Calculated properties

Q: What does MACE-MPA-0 (machine-learned potential) give for Ba2Sc4ZrNbO12 [Pm]?
A: The formation energy is -3.24 eV per atom.

Q: What does PET-OMAD-S (machine-learned potential) give for tetragonal Sn₂Pb₂Se₃Te [P4/mmm]?
A: The formation energy is -0.41 eV per atom.

Task: estimate the r2SCAN+rVV10 result for tetragonal Pd₅CaSe [P4/mmm].
Answer: formation energy -0.45 eV per atom

Task: estimate the DFT-PBEsol result for orthorhombic In₄TeSeS₂ [Fmm2].
Answer: formation energy -0.36 eV per atom

Q: What does DFT-PBE give for tetragonal Mn₄Hf₄Ge₇ [I4/mmm]?
A: The formation energy is -0.48 eV per atom.

Q: What does SCAN give for hexagonal TaGaP [P6̄2m] (remark: doubtful: it includes the strain energy of another functional's geometry)?
A: The formation energy is -0.17 eV per atom.

Q: What does LAK give for tetragonal HfTiN₂ [P4/mmm] (remark: doubtful: it includes the strain energy of another functional's geometry)?
A: The formation energy is -1.79 eV per atom.

Task: estimate the DFT-r2SCAN result for hexagonal TaLiS₂ [P6₃/mmc].
Answer: formation energy -1.22 eV per atom